{"compound": "SiO₂ in a low-density amorphous state", "system": "one Cl2 molecule, static geometry at the minimum-energy site of one simulation cell, centre 3.24 Å from the closest atom of the guest-free glass, closest contact Cl···O = 3.18 Å", "method": "r2SCAN+rVV10", "remark": "the glass is a bond-switching model", "harmonic wavenumber of the guest with the glass held still (highest mode) [cm-1]": 550, "harmonic wavenumber of the guest with the glass held still (2nd highest mode) [cm-1]": 90, "harmonic wavenumber of the guest with the glass held still (3rd highest mode) [cm-1]": 60, "harmonic wavenumber of the guest with the glass held still (4th highest mode) [cm-1]": 50, "harmonic wavenumber of the guest with the glass held still (5th highest mode) [cm-1]": 40, "harmonic wavenumber of the guest with the glass held still (6th highest mode) [cm-1]": 30}
{"compound": "amorphous InGaZnO₄", "system": "O atom (neighbours Zn at 1.91 Å (which has 4 O), In at 2.09 Å (5 O), In at 2.18 Å (6 O), In at 2.27 Å (6 O)), defect-free, melt-quenched sample 4, broadened by 1 eV, energy scale aligned to the experimental peak of ZnO", "method": "LAK with a full core hole on r2SCAN geometries", "remark": "not checked against measurements; a learned potential made the glass", "peak cross-section of the O K-edge absorption (1st of 3 peaks) [Mb]": 1.29, "peak cross-section of the O K-edge absorption (2nd of 3 peaks) [Mb]": 0.75, "peak cross-section of the O K-edge absorption (3rd of 3 peaks) [Mb]": 0.68}
{"compound": "unsupported 6-cation-layer (010) slab cleaved from ferroelectric o-HfO₂ (Pca21)", "system": "top and bottom surfaces each with 2 NH replacing oxygen per 26 Å² cell, polar direction c", "method": "r2SCAN+rVV10", "remark": "not checked against measurements", "change from the bulk in the spacing between cation layers 1 and 2 (counted from the surface, mean of both faces) [%]": 0.9, "change from the bulk in the spacing between cation layers 2 and 3 (counted from the surface, mean of both faces) [%]": 0.0, "change from the bulk in the spacing between cation layers 3 and 4 (counted from the surface, mean of both faces) [%]": 0.2}
{"compound": "wurtzite AlN with Y on 16.7% of the cation sites, with the dopants filling adjacent basal planes in turn", "system": "stress-free, Al40Y8N48 cell, single domain", "method": "DFT-HSE06", "remark": "not checked against measurements", "elastic constant C11 [GPa]": 317, "elastic constant C12 [GPa]": 121, "elastic constant C13 [GPa]": 115, "elastic constant C33 [GPa]": 307, "elastic constant C44 [GPa]": 55}
{"compound": "gas-phase reaction ReCp(CO)2(thf) → ReCp(CO)(thf) + CO", "system": "thf: tetrahydrofuran", "method": "a collision-limit estimate on ωB97M(2)//PBE0-D3(BJ)", "remark": "not checked against measurements", "log10 of an upper bound on the high-pressure rate constant in s⁻¹ (200 °C)": -9.4, "log10 of an upper bound on the high-pressure rate constant in s⁻¹ (300 °C)": -4.6, "log10 of an upper bound on the high-pressure rate constant in s⁻¹ (400 °C)": -1.2}
{"compound": "bare Ru(0001)", "system": "reaction RuO4 → RuO3* + O* at a full inhibitor layer of thiophene (bound by thiophene → C4H4S*; 2.5 per nm²), 1.57 nm² cell", "method": "rev-vdW-DF2//r2SCAN+rVV10", "remark": "not checked against measurements; other bonds change too", "reaction energy (from the separated reactants to the adsorbed products) [eV]": -2.93}
{"compound": "silicon carbide", "space_group": "F4̄3m", "system": "interstitial Na atom at an intrinsic stacking fault (ISF) on (111), defect charge of +1", "method": "r2SCAN (VASP)", "remark": "not checked against measurements; uncertain by about 0.01 eV from the potential step across the fault", "segregation energy (on the lowest site in the fault, negative if bound, from the side of the polar fault on which the guest's energy is lower) [eV]": -1.330}
{"compound": "MoCp(CO)2(NO) adsorbed on Mo(111)", "method": "RPBE//rev-vdW-DF2", "remark": "the same calculation in rev-vdW-DF2 missed its lab check on binding energies", "harmonic free energy of adsorption at 10 Pa (200 °C) [eV]": -1.14, "harmonic free energy of adsorption at 10 Pa (300 °C) [eV]": -0.80, "harmonic free energy of adsorption at 10 Pa (400 °C) [eV]": -0.47}
{"compound": "titanium trialuminide(001) surface", "space_group": "I4/mmm", "system": "outer planes as cut: AlTi/Al2/AlTi/Al2 at depths of 0.0/2.2/4.3/6.5 Å, axes: 3.8 × 3.8 × 8.6 Å", "method": "rev-vdW-DF2", "remark": "not checked against measurements", "surface energy (at mid-range chemical potentials) [J/m2]": 2.40, "surface energy (Al-poor limit) [J/m2]": 2.24, "surface energy (Al-rich limit) [J/m2]": 2.57}
{"compound": "gas-phase reaction BF3(py) → BF3 + pyridine", "system": "py: pyridine", "method": "PBE0-D3(BJ)", "B-N distance to the leaving ligand in the reactant [Å]": 1.656, "total Wiberg-Mayer bond order to the leaving ligand": 0.61, "relaxed force constant of the bond that breaks [N/m]": 164, "Bader charge on the leaving ligand in the reactant [e]": 0.12, "electronic dissociation energy to unrelaxed fragments [kJ/mol]": 223}
{"compound": "hydroxylated alpha-Al₂O₃ (0001) surface with 15.3 bridging OH groups per square nanometre", "system": "reaction O-AlMe(OiPr)* + O3 → O-Al(OiPr)(OOOMe)* (oxidant's insertion; following O-H* + AlMe2(OiPr) → O-AlMe(OiPr)* + CH4; the grafted Al is bonded to one O and one OH of the surface), A = 1.37 nm² per surface cell", "method": "ωB97M-V//r2SCAN+rVV10", "remark": "not checked against measurements; a barrierless path may exist; a higher saddle may lie on the way; a lower path may exist; one determinant describes ozone poorly; the saddle covers only a later part of the step; the saddle may be that of another motion", "activation barrier (from the start of the path) [eV]": 0.15, "transition-state energy (relative to the separated reactants) [eV]": -1.21, "reverse barrier [eV]": 2.67}
{"compound": "Kr + Ag system (two neutral atoms in free space)", "system": "lowest-lying state found, rV(r)/(Z_1Z_2) in atomic units", "method": "scalar-relativistic r2SCAN", "remark": "not checked against measurements", "screening function (0.3 Å apart)": 0.125, "screening function (0.35 Å apart)": 0.0991, "screening function (0.4 Å apart)": 0.0804, "screening function (0.45 Å apart)": 0.0637, "screening function (0.5 Å apart)": 0.0509, "screening function (0.6 Å apart)": 0.0342}
{"compound": "boron at the Σ9 (114)[11̄0] symmetric tilt grain boundary in bcc tungsten", "system": "solute coverage of one atom per 0.85 nm²", "method": "RPBE", "remark": "only its sign in r2SCAN was checked against measurements", "Rice-Wang change in the work of separation per solute atom (negative if embrittling) (solute left where the cleavage finds it) [eV]": 0.56}
{"compound": "gaseous C6H4NO2 (SMILES O=[N+]([O-])c1[c]cccc1)", "method": "ωB97M-V//ωB97X-D3(BJ)", "remark": "not checked against measurements", "adiabatic ionization energy (the cation is rearranged) [eV]": 7.51}
{"compound": "anatase TiO2 with 4 Al for Ti and 2 O vacancies in 16 formula units", "system": "lowest arrangement found, stress-free", "method": "r2SCAN+rVV10", "remark": "this method missed its lab check; a lower form of the anatase cell exists; these methods wrongly put other TiO2 phases below rutile", "energy relative to the rutile phase [meV per formula unit]": 25.0}
{"compound": "hole-induced peroxide defect (self-trapped holes, net charge +2) in amorphous In-Ga-Zn oxide of atomic ratio In:Ga:Zn = 5:1:6", "system": "averaged over sites at the VBM, EF = EC, relative to the pristine film", "method": "DD-PBE0", "remark": "a learned potential made the glass; not checked against measurements, and a related check on crystals missed", "formation energy (charge +2) [eV]": 3.47}
{"compound": "gas-phase dissociation AlF3(NHMe2) → AlF3 + HNMe2", "method": "B2GP-PLYP-D3(BJ)//ωB97X-D3(BJ)", "remark": "not checked against measurements", "bond dissociation energy at 0 K [eV]": 1.94}
{"compound": "the gas-phase dissociative ionization e⁻ + ZrMeF → ZrF⁺ + CH3 + 2 e⁻", "method": "PBE0-D3(BJ)//ωB97X-D3(BJ)", "remark": "not checked against measurements; a ground state's spin is unsure", "thermochemical threshold energy at 0 K [eV]": 9.73}
{"compound": "bare Ir(111)", "system": "Ge atom (in GeH; bonded to H, and to 3 Ir of the surface) of reacted GeH4 (split into GeH (on Ir) and 3 × H (on Ir)), coverage 0.98 per nm²", "method": "RPBE ΔSCF on r2SCAN+rVV10 geometries", "remark": "not checked against measurements; a 3p hole stands in for the 3d one; other products may be lower", "core-level Ge 3d5/2 binding-energy shift (relative to Ge bonded to 4 H in gaseous GeH4, after adding the adsorbate-free surface's work function) [eV]": -2.07}
{"compound": "(0001)-oriented β-Si₃N₄ with 6.0 NH₂ and 6.0 NH surface species per nm²", "system": "band of the less bonded N-H stretch of hydrogen-bonded NH2 bonded to Mo and Si (one mode per cell) at the reacting site after the step Mo(CO)6 → Mo(CO)5* + CO, in-plane cell area of 1.5 nm²", "method": "r2SCAN+rVV10", "remark": "not checked against measurements; the product may have lower forms", "infrared intensity (per cell, field normal to the surface) [km/mol]": 1.6}
{"compound": "polar orthorhombic (Pca21) Hf0.5Zr0.5O2 with S on 3.12% of the anion sites", "system": "stress-free, one quasi-random Hf16Zr16O62S2 cell", "method": "r2SCAN+rVV10", "remark": "not checked against measurements", "Hill bulk modulus [GPa]": 211, "Hill shear modulus [GPa]": 106}
{"compound": "gaseous dicobalt octacarbonyl (Co2(CO)8)", "system": "Co atom (bonded to 5 C and Co; one of 2 alike), free gas-phase molecule", "method": "r2SCAN ΔSCF on r2SCAN+rVV10 geometries", "remark": "less sure for a transition metal in a compound", "core-level Co 2p3/2 binding-energy shift (relative to Co bonded to 7 C in gaseous CoCp(CO)2) [eV]": 0.81, "initial-state part of the Co 2p3/2 shift (relative to Co bonded to 7 C in gaseous CoCp(CO)2) [eV]": 1.54, "final-state (screening) part of the Co 2p3/2 shift (relative to Co bonded to 7 C in gaseous CoCp(CO)2) [eV]": -0.73}